Calculated properties

formula & symmetry & theory & result \\
\hline
CaAu8Bi3 & R3m & r²SCAN & Im ε$_{inter}$ at ħω = 3 eV 17; Im ε$_{inter}$ at ħω = 5 eV 6.8 \\
Sc$_{4}$GeSbTe$_{2}$ & P2/m & r²SCAN & Im ε$_{inter}$ at ħω = 0.5 eV 1.1; Im ε$_{inter}$ at ħω = 0.75 eV 2.0; Im ε$_{inter}$ at ħω = 1 eV 6.3; Im ε$_{inter}$ at ħω = 1.25 eV 10; Im ε$_{inter}$ at ħω = 1.5 eV 12; Im ε$_{inter}$ at ħω = 2 eV 14 \\
Pt5Cu6Au & Cmmm & r²SCAN & Im ε$_{inter}$ at ħω = 0.5 eV 58; Im ε$_{inter}$ at ħω = 0.75 eV 41; Im ε$_{inter}$ at ħω = 1 eV 33; Im ε$_{inter}$ at ħω = 1.25 eV 26; Im ε$_{inter}$ at ħω = 1.5 eV 23; Im ε$_{inter}$ at ħω = 2 eV 16 \\
HfTe2 & R-3m & r2SCAN+rVV10 & Im ε$_{inter}$ at ħω = 0.5 eV 0.03; Im ε$_{inter}$ at ħω = 0.75 eV 0.04; Im ε$_{inter}$ at ħω = 1 eV 4.1; Im ε$_{inter}$ at ħω = 1.25 eV 9.9; Im ε$_{inter}$ at ħω = 1.5 eV 30; Im ε$_{inter}$ at ħω = 2 eV 9.9 \\
YNi$_{4}$Zn$_{8}$ & I4/mmm & r²SCAN & Im ε$_{inter}$ at ħω = 3 eV 15; Im ε$_{inter}$ at ħω = 5 eV 6.4 \\
CaYCo$_{2}$Si$_{4}$ & Amm2 & r²SCAN & Im ε$_{inter}$ at ħω = 0.5 eV 44; Im ε$_{inter}$ at ħω = 0.75 eV 32; Im ε$_{inter}$ at ħω = 1 eV 24; Im ε$_{inter}$ at ħω = 1.25 eV 18; Im ε$_{inter}$ at ħω = 1.5 eV 14; Im ε$_{inter}$ at ħω = 2 eV 11 \\
SrAg$_{2}$AlSe$_{4}$ & I222 & r2SCAN+rVV10 & Im ε$_{inter}$ at ħω = 0.5 eV 10; Im ε$_{inter}$ at ħω = 0.75 eV 8.3; Im ε$_{inter}$ at ħω = 1 eV 5.2; Im ε$_{inter}$ at ħω = 1.25 eV 3.9; Im ε$_{inter}$ at ħω = 1.5 eV 2.6; Im ε$_{inter}$ at ħω = 2 eV 2.0 \\
NiTeS$_{2}$ & R$\bar{3}$m & r²SCAN & Im ε$_{inter}$ at ħω = 0.5 eV 70; Im ε$_{inter}$ at ħω = 0.75 eV 48; Im ε$_{inter}$ at ħω = 1 eV 39; Im ε$_{inter}$ at ħω = 1.25 eV 30; Im ε$_{inter}$ at ħω = 1.5 eV 19; Im ε$_{inter}$ at ħω = 2 eV 13 \\
DyPd2Ge & Pnma & r²SCAN & Im ε$_{inter}$ at ħω = 3 eV 12; Im ε$_{inter}$ at ħω = 5 eV 7.4 \\
Pd$_{8}$GeAs$_{2}$ & C2/m & r²SCAN & Im ε$_{inter}$ at ħω = 0.5 eV 54; Im ε$_{inter}$ at ħω = 0.75 eV 38; Im ε$_{inter}$ at ħω = 1 eV 34; Im ε$_{inter}$ at ħω = 1.25 eV 26; Im ε$_{inter}$ at ħω = 1.5 eV 23; Im ε$_{inter}$ at ħω = 2 eV 18 \\
Mg$_{4}$Zn$_{3}$In & P4/mmm & r²SCAN & Im ε$_{inter}$ at ħω = 0.5 eV 99; Im ε$_{inter}$ at ħω = 0.75 eV 83; Im ε$_{inter}$ at ħω = 1 eV 42; Im ε$_{inter}$ at ħω = 1.25 eV 19; Im ε$_{inter}$ at ħω = 1.5 eV 12; Im ε$_{inter}$ at ħω = 2 eV 9.3 \\
YAl$_{6}$ & P4/nbm & r²SCAN & Im ε$_{inter}$ at ħω = 3 eV 22; Im ε$_{inter}$ at ħω = 5 eV 4.1 \\
EuNpN$_{3}$ & Imma & r²SCAN & Im ε$_{inter}$ at ħω = 0.5 eV 17; Im ε$_{inter}$ at ħω = 0.75 eV 4.2; Im ε$_{inter}$ at ħω = 1 eV 4.9; Im ε$_{inter}$ at ħω = 1.25 eV 3.3; Im ε$_{inter}$ at ħω = 1.5 eV 3.3; Im ε$_{inter}$ at ħω = 2 eV 6.6 \\
ScHfTi & Cmcm & r²SCAN & Im ε$_{inter}$ at ħω = 0.5 eV 58; Im ε$_{inter}$ at ħω = 0.75 eV 43; Im ε$_{inter}$ at ħω = 1 eV 33; Im ε$_{inter}$ at ħω = 1.25 eV 26; Im ε$_{inter}$ at ħω = 1.5 eV 22; Im ε$_{inter}$ at ħω = 2 eV 27 \\
YNiP & P6$_{3}$/mmc & r²SCAN & Im ε$_{inter}$ at ħω = 0.5 eV 27; Im ε$_{inter}$ at ħω = 0.75 eV 17; Im ε$_{inter}$ at ħω = 1 eV 16; Im ε$_{inter}$ at ħω = 1.25 eV 13; Im ε$_{inter}$ at ħω = 1.5 eV 15; Im ε$_{inter}$ at ħω = 2 eV 11 \\
CrCo2Ir & Cmcm & r²SCAN & Im ε$_{inter}$ at ħω = 0.5 eV 66; Im ε$_{inter}$ at ħω = 0.75 eV 40; Im ε$_{inter}$ at ħω = 1 eV 42; Im ε$_{inter}$ at ħω = 1.25 eV 49; Im ε$_{inter}$ at ħω = 1.5 eV 58; Im ε$_{inter}$ at ħω = 2 eV 46 \\
Ca4InSn3 & Pmm2 & r²SCAN & Im ε$_{inter}$ at ħω = 3 eV 12; Im ε$_{inter}$ at ħω = 5 eV 6.0 \\
Ni$_{4}$IrPd & P4/mmm & r²SCAN & Im ε$_{inter}$ at ħω = 3 eV 13; Im ε$_{inter}$ at ħω = 5 eV 5.4 \\
CaAl2Sn2 & P-3m1 & r²SCAN & Im ε$_{inter}$ at ħω = 0.5 eV 5.4; Im ε$_{inter}$ at ħω = 0.75 eV 2.1; Im ε$_{inter}$ at ħω = 1 eV 1.6; Im ε$_{inter}$ at ħω = 1.25 eV 3.3; Im ε$_{inter}$ at ħω = 1.5 eV 5.3; Im ε$_{inter}$ at ħω = 2 eV 20 \\
Pt$_{5}$Zn$_{4}$Al & P4/mmm & r²SCAN & Im ε$_{inter}$ at ħω = 0.5 eV 29; Im ε$_{inter}$ at ħω = 0.75 eV 16; Im ε$_{inter}$ at ħω = 1 eV 14; Im ε$_{inter}$ at ħω = 1.25 eV 17; Im ε$_{inter}$ at ħω = 1.5 eV 14; Im ε$_{inter}$ at ħω = 2 eV 12 \\
Sr$_{2}$Pt$_{3}$ZnGa$_{4}$ & P$\bar{4}$m2 & r²SCAN & Im ε$_{inter}$ at ħω = 0.5 eV 84; Im ε$_{inter}$ at ħω = 0.75 eV 53; Im ε$_{inter}$ at ħω = 1 eV 34; Im ε$_{inter}$ at ħω = 1.25 eV 24; Im ε$_{inter}$ at ħω = 1.5 eV 20; Im ε$_{inter}$ at ħω = 2 eV 14 \\
Y$_{2}$TiPt$_{3}$Ga$_{4}$ & P$\bar{4}$m2 & r²SCAN & Im ε$_{inter}$ at ħω = 3 eV 9.6; Im ε$_{inter}$ at ħω = 5 eV 7.3 \\
La2AuO4 & I4/mmm & r²SCAN & Im ε$_{inter}$ at ħω = 0.5 eV 0.00; Im ε$_{inter}$ at ħω = 0.75 eV 0.00; Im ε$_{inter}$ at ħω = 1 eV 0.00; Im ε$_{inter}$ at ħω = 1.25 eV 0.00; Im ε$_{inter}$ at ħω = 1.5 eV 0.01; Im ε$_{inter}$ at ħω = 2 eV 0.04 \\
Pt$_{2}$TaGa & P4/mmm & r²SCAN & Im ε$_{inter}$ at ħω = 3 eV 13; Im ε$_{inter}$ at ħω = 5 eV 11 \\
Sr$_{2}$Rh$_{3}$As$_{4}$ & P4mm & r²SCAN & Im ε$_{inter}$ at ħω = 0.5 eV 33; Im ε$_{inter}$ at ħω = 0.75 eV 29; Im ε$_{inter}$ at ħω = 1 eV 35; Im ε$_{inter}$ at ħω = 1.25 eV 29; Im ε$_{inter}$ at ħω = 1.5 eV 22; Im ε$_{inter}$ at ħω = 2 eV 14 \\
Ti$_{4}$RhIr & P4/mmm & r²SCAN & Im ε$_{inter}$ at ħω = 0.5 eV 45; Im ε$_{inter}$ at ħω = 0.75 eV 48; Im ε$_{inter}$ at ħω = 1 eV 46; Im ε$_{inter}$ at ħω = 1.25 eV 35; Im ε$_{inter}$ at ħω = 1.5 eV 29; Im ε$_{inter}$ at ħω = 2 eV 34 \\
CaAgAs & P$\bar{6}$2m & r²SCAN & Im ε$_{inter}$ at ħω = 3 eV 19; Im ε$_{inter}$ at ħω = 5 eV 6.7 \\
TiMnRuRh & F$\bar{4}$3m & r²SCAN & Im ε$_{inter}$ at ħω = 3 eV 28; Im ε$_{inter}$ at ħω = 5 eV 9.8 \\
Sc$_{4}$As$_{2}$SeS & P2/m & r²SCAN & Im ε$_{inter}$ at ħω = 0.5 eV 4.1; Im ε$_{inter}$ at ħω = 0.75 eV 2.6; Im ε$_{inter}$ at ħω = 1 eV 1.5; Im ε$_{inter}$ at ħω = 1.25 eV 1.2; Im ε$_{inter}$ at ħω = 1.5 eV 2.2; Im ε$_{inter}$ at ħω = 2 eV 5.0 \\
YCoNiGe2 & I-4m2 & r²SCAN & Im ε$_{inter}$ at ħω = 3 eV 11; Im ε$_{inter}$ at ħω = 5 eV 8.9 \\
ScMgPd$_{14}$ & P4/mmm & r²SCAN & Im ε$_{inter}$ at ħω = 0.5 eV 86; Im ε$_{inter}$ at ħω = 0.75 eV 61; Im ε$_{inter}$ at ħω = 1 eV 50; Im ε$_{inter}$ at ħω = 1.25 eV 38; Im ε$_{inter}$ at ħω = 1.5 eV 26; Im ε$_{inter}$ at ħω = 2 eV 20 \\
Sr$_{3}$InGaSn$_{2}$ & Imm2 & r²SCAN & Im ε$_{inter}$ at ħω = 3 eV 12; Im ε$_{inter}$ at ħω = 5 eV 5.3 \\